With PBEsol ΔSCF on r2SCAN+rVV10 geometries, we obtain for a surface Hf atom (bonded to 5 O and F, and to F of the adsorbate; 3.2 Å below the adsorbate-free surface's top heavy atom) beside reacted HF (split into F (on Hf) and H (on O)) on HfO2 (amorphous, 6.7 surface F per nm²) (surface concentration Γ = 0.84 nm⁻²) (remark: its lab check passed, but had no case like this; one small patch, and a learned potential made the glass; the surface is metastable, as it has a lower form; other products may be lower; less sure for a transition metal in a compound) a Hf 4f7/2 binding energy shift relative to the substrate peak of 0.47 eV.